Q: What does harmonic transition-state theory on r²SCAN+rVV10//rev-vdW-DF2 give for the reaction NH2N* → NHN* + H* on Mo(110) (remark: the same calculation in rev-vdW-DF2 missed its lab check on barriers)?
A: The log10 of the forward rate constant in s⁻¹ (200 °C) is 3.2, the log10 of the forward rate constant in s⁻¹ (300 °C) is 5.0, the log10 of the forward rate constant in s⁻¹ (400 °C) is 6.3 and the log10 of the backward rate constant in s⁻¹ (300 °C, per site at unit coverages) is -2.7.

Q: What does harmonic transition-state theory on RPBE//rev-vdW-DF2 give for the H-transfer step from adsorbed CH2CHCCH to the Ir(211) surface, CH2CHCCH* → CHCHCCH* + H*?
A: The log10 of the forward rate constant in s⁻¹ (200 °C) is 7.1, the log10 of the forward rate constant in s⁻¹ (300 °C) is 8.2, the log10 of the forward rate constant in s⁻¹ (400 °C) is 8.9, the log10 of the backward rate constant in s⁻¹ (300 °C, per site at unit coverages) is 6.8 and the log10 of the reaction probability per collision from the gas (300 °C) is 0.0.

Q: What does harmonic transition-state theory on RPBE//rev-vdW-DF2 give for the H-transfer step from adsorbed CH2NC(CH3)NC to the Ru(0001) surface, CH2NC(CH3)NC* → CHNC(CH3)NC* + H*?
A: The log10 of the forward rate constant in s⁻¹ (200 °C) is 10.5, the log10 of the forward rate constant in s⁻¹ (300 °C) is 11.0, the log10 of the forward rate constant in s⁻¹ (400 °C) is 11.3 and the log10 of the backward rate constant in s⁻¹ (300 °C, per site at unit coverages) is 7.7.

Task: estimate the harmonic transition-state theory on RPBE//rev-vdW-DF2 result for the reaction Co(CH3N(CH2)CH2CH2N(CH3)CH3)* → Co* + CH3N(CH2)CH2CH2N(CH3)CH3* on Co/Si-terminated CoSi(100) (remark: DFT didn't follow the whole path).
Answer: log10 of the forward rate constant in s⁻¹ (200 °C) -9.1, log10 of the forward rate constant in s⁻¹ (300 °C) -5.3, log10 of the forward rate constant in s⁻¹ (400 °C) -2.6 and log10 of the backward rate constant in s⁻¹ (300 °C, per site at unit coverages) 2.2